Simulation summary

Task: estimate the r2SCAN+SOC result for the (1 0 0) face of tantalum phosphide (TaP) in I41md (8.3 Å film) (remark: doubtful: it includes the strain energy of another functional's geometry).
Answer: surface energy σ 3.0 J/m²

Task: estimate the DFT (PBEsol) result for In3P2As(10-10) in P63mc (3.6 Å film).
Answer: surface energy σ 0.5 J/m²

Q: What does MACE-MPA-0 (machine-learned potential) give for NaTl2CrCl6(11-20) in P-3m1 (13.8 Å film)?
A: The surface energy σ is 0.1 J/m².

Task: estimate the MEAM (force field) result for Pt2Cu(1 0 0) in Pnma (7.6 Å film).
Answer: surface energy σ 2.1 J/m²

Task: estimate the MACE-MPA-0 (machine-learned potential) result for ScCuIn(10-10) in P-62m (12.7 Å film).
Answer: surface energy σ 1.2 J/m²

Q: What does hybrid DFT (HSE06) give for V2FeGa(1 1 0) in Ama2 (3.7 Å film) (remark: doubtful: it includes the strain energy of another functional's geometry)?
A: The surface energy σ is 2.2 J/m².

Task: estimate the HISS result for the (100) surface of SnO2 in Pnma (9.2 Å film) (remark: doubtful: it includes the strain energy of another functional's geometry).
Answer: surface energy σ 1.0 J/m²

Q: What does SevenNet-0 (machine-learned potential) give for the (100) surface of Pd5Ni2 in I4/mmm (6.7 Å film)?
A: The surface energy σ is 1.5 J/m².